Crystal & Symmetry & Case & Functional & Formation energy per atom [eV/atom] \\
\hline
Na$_2$CrAs & Cmcm, No. 63 & - & DFT (r2SCAN) & -0.29 \\
KNdS$_2$ & R$\bar{3}$m, No. 166 & - & HSEsol & -2.06 \\
NaInSn & P3$_1$12, No. 151 & spin polarisation off & DFT (r2SCAN) & -0.22 \\
La$_2$Mn$_2$O$_5$ & Ima2, No. 46 & - & r2SCAN+U & -2.91 \\